DFT results

formula; space group; system; theory; remark; result; lab value
Sn3C2Ge; Imm2; -; DFT-HSE06; -; V/N 19.4 Å³ per atom; -
YTiCu; P4/nmm; -; DFT-PBEsol; -; "Voigt–Reuss–Hill shear modulus 33.49 GPa; polycrystalline Young's modulus (Hill) 88.96 GPa; elastic stiffness constant C11 121.5 GPa; elastic stiffness constant C12 55.85 GPa; elastic stiffness constant C13 72.80 GPa; elastic stiffness constant C33 137.9 GPa"; -
Na3In3SeS5; P31m, no. 157; under 0.5 GPa pressure; DFT-PBEsol; without LO-TO splitting; highest Γ-point phonon frequency 277 cm⁻¹; -
magnesium zinc oxide MgZn2O3; Immm, no. 71; -; r²SCAN+D3(BJ); doubtful: it includes the strain energy of another functional's geometry; ΔHf -1.78 eV/atom; -
potassium lithium tin telluride K2Li2SnTe4; Fmm2, no. 42; -; r²SCAN+D3(BJ)-ATM; -; electron effective mass m* 0.48 m₀; -
GaAlN2; I-42d; -; DFT-PBEsol; -; ΔHf -1.06 eV/atom; -
CaPtZn2; P4/mmm; -; MACE-MPA-0 (machine-learned potential); -; ΔHf -0.36 eV/atom; -
Au3AsS4; Pmn21; -; r²SCAN+D4; -; ΔHf -0.02 eV/atom; -
NiAs-type PdTe; -; (0001) biaxial strain, ε = +1%; DFT-r2SCAN; -; "cell length a 4.226 Å; unit-cell edge length c 5.678 Å; crystal density 8.851 g cm⁻³; average nearest-neighbor distance 2.823 Å; shortest Pd–neighbor distance in the first coordination shell 2.823 Å; largest Pd–ligand distance in the first coordination shell 2.839 Å"; "unstrained PdTe (NiAs type, P63/mmc): a = 4.152, c = 5.672 Å (298 K); unstrained PdTe (kotulskite, nickeline type, P63/mmc): density = 9.18 g/cm³"
MgBe4SSe4; I-4m2; -; DFT-PBEsol; without LO-TO splitting; highest Γ-point phonon frequency 591 cm⁻¹; -
BaRaPd2O6; P3m1; -; DFT (LDA); doubtful; hole eff. mass (directional harmonic avg.) 2.060 m₀; -
BeZn4Se3Te2; Imm2, no. 44; -1.5% axial strain along [010] at fixed cross-section; DFT-PBEsol; without LO-TO splitting; highest Γ-point phonon frequency 490 cm⁻¹; -